{"formula": "strontium orthogermanate", "sg": "Fddd", "xc": "r2SCAN meta-GGA", "shear elastic modulus [GPa]": 31, "Young's modulus (Y) [GPa]": 83}